| formula | space group | functional | energy difference ΔE with respect to the I-42d phase [meV/atom] |
|---|---|---|---|
| ZnGeAs2 | P-4m2 | DFT-LDA | 21.79 |
| stishovite (O2Si) | P42/mnm | DFT (PBE) | 196.0 |